First-principles data

crystal  case  theory  remark  intrinsic coercive field from the path's steepest slope (forward) [MV/cm]  intrinsic coercive field from the path's steepest slope (backward) [MV/cm]
w-Al₀.₇₅Sc₀.₂₅N:Lu with Lu at 4.17% of cation sites  stress-free, one Al₃₄Sc₁₂Lu₂N₄₈ SQS, homogeneous ferroelectric reversal along the path through the layered-hexagonal nonpolar reference  LDA  the same calculation in r2SCAN+rVV10 missed its lab check; real films switch at far lower fields  12.7  12.0
wurtzite AlN with Zn on 4.17% of the cation sites and Si on 4.17% of the cation sites  stress-free, one quasi-random Al44Zn2Si2N48 cell, uniform polarization reversal through the layered hexagonal structure  PBEsol  the same calculation in r2SCAN+rVV10 missed its lab check; real films switch at far lower fields  29.5  29.8
orthorhombic Pca2_1 Hf₀.₅Zr₀.₅O₂ with Gd and Si on 12.5% and 6.25% of the cation sites and compensating V_O on 3.12% of the O sites  unstressed, one Hf₁₃Zr₁₃Gd₄Si₂O₆₂ SQS, uniform polarization inversion, SA-type oxygen displacement across the cation planes, Pbcm structure on the path  r²SCAN+rVV10  this method missed its lab check; a more distorted form of the stress-free polar phase is lower; real films switch at far lower fields  19.4  28.1
polar orthorhombic (Pca21) HfO₂ with Ti on 6.25% of the cation sites  (111) film, -1% biaxial strain, Hf₃₀Ti₂O₆₄ SQS cell, homogeneous polarization switching with polar and spacer layers interchanged  LDA  the same calculation in r2SCAN+rVV10 missed its lab check; real films switch at far lower fields  14.4  14.5